tetragonal Li₂SrSiTe₄ (space group I4̄2m) by r2SCAN+rVV10 => elastic shear modulus 15.6 GPa, elastic modulus (E) 40.0 GPa, ν 0.28, ρ 4.48 g/cm3, inverse volume compressibility 29.9 GPa, universal elastic anisotropy index 0.24
TiCrAg (space group P4/nmm, No. 129) by r2SCAN => ε$_1$ at 633 nm -3.1, Im(ε) at 633 nm 25
CaRh$_4$Bi$_{12}$ (space group Im$\bar{3}$, No. 204) by r2SCAN+rVV10 => ε$_1$ at 633 nm -0.92, Im(ε) at 633 nm 32
Tl$_3$Sc$_2$CrS$_6$ (space group C2/m, No. 12) by r2SCAN => distance to the convex hull 28 meV atom⁻¹, cohesive energy of the solid 4.28 eV/atom, ρ 5.85 g/cm3, formation energy per atom including spin-orbit coupling -1.283 eV/atom
Rb4Pr3NpS8 (space group R-3m) by HSE06 (remark: 4f levels left out) => calculated energy gap 1.84 eV
Ti$_8$CuBi$_2$ (space group C2/m, No. 12) by r2SCAN => electric field gradient (EFG) V$_{zz}$ at copper nuclei -6.10 ×10²¹ V/m², electric field gradient asymmetry η at the copper nucleus 0.78, magnitude of the Cu quadrupole coupling constant 32.4 MHz, highest nuclear quadrupole resonance frequency of copper 17.8 MHz, electric field gradient (EFG) V$_{zz}$ at bismuth nuclei 8.37 ×10²¹ V/m², electric field gradient asymmetry η at the bismuth nucleus 0.41
Ba$_2$AuSi$_2$ (space group C2/m, No. 12) by r2SCAN => electronic DOS at the Fermi energy 0.47 per eV per atom
Ca$_2$Au$_4$ZnGa$_3$ (space group P$\bar{4}$m2, No. 115) by r2SCAN => Ga 4p orbital occupancy per atom 2.7, normalized first moment of the occupied Ga 4p projected density of states about E$_F$ -3.12 eV